DFT results

| Compound | System | Theory | Remark | ⁶⁷Zn quadrupolar coupling constant C_Q [MHz] |
|---|---|---|---|---|
| amorphous InGaZnO4 (cooled at 270 K/ps) | Zn atom (bonded to 4 O; 3.32 Å from the defect) at an O vacancy holding two H (charge +2; as one H on metal and a hydroxyl; the missing O was bonded to 1 In, 1 Ga and 2 Zn; nearest metals Ga at 1.8 Å, Zn at 2.1 Å, In at 2.3 Å, Zn at 2.5 Å and Zn at 3.3 Å) | HSE06 on r²SCAN geometries | such values missed their lab check; a learned potential made the glass | 22.8 |